Simulation summary

crystal  case  method  remark  activation barrier from the adsorbed reactant [eV]
loss of one N atom from adsorbed CHCHN to the surface, forming C2H2* and N*, on Al-terminated NiAl(100)  -  RPBE//rev-vdW-DF2  a much lower path may exist  1.89
*CCCHCO → *CCHCC + *O over Ir(100)  -  RPBE//rev-vdW-DF2  -  1.48
*CHC(O)O → *CC(O)O + *H over Rh(100)  -  RPBE//rev-vdW-DF2  -  0.67
the reaction MoCp2Cl2* → MoCpCl2* + (Cp)* on Mo(110) precovered with 3.4 C2H5 per nm²  1.75 nm² cell  RPBE//rev-vdW-DF2  an adsorbed state may be short-lived; it may split as it lands; only an estimate, as no saddle converged  0.50
reaction Ru(cymene)(chd)* → Ru(chd)* + cymene* on Ru(0001) precovered with 3.8 NH per nm²  1.59 nm² cell, chd: 1,3-cyclohexadiene, cymene: p-cymene  rev-vdW-DF2  this method missed its lab check on clean surfaces' barriers; DFT didn't follow the whole path; the saddle is mainly another motion than the bond's breaking  1.04